In1 N3 Sc1 Y1 in I4mm | GGA-PBE | volume: 13 Å^3/atom
Cu2 Ga1 O4 Sc1 in P-3m1 | HSE03 | calculated lowest direct bandgap: 3.579 eV
Cr1 O6 W1 in P4/mmm, (001) biaxial strain, ε∥ = -3%, ε⊥ = 0 | WC (remark: doubtful) | highest spin moment of any atom: 0.125 μ_B
Co1 Fe4 Mn3 in C2/m, uniaxial [100] strain of +2% | GGA-PBE | density of states within about 0.2 eV of the Fermi energy: 0.978 states/eV per atom | degree of spin polarisation around EF: 48.46 % | highest spin moment of any atom: 2.367 μ_B